tetragonal silver mercury bromide (Ag2HgBr4) (space group I-4) | DFT (r2SCAN) | cell volume per atom: 31.8 Å^3/atom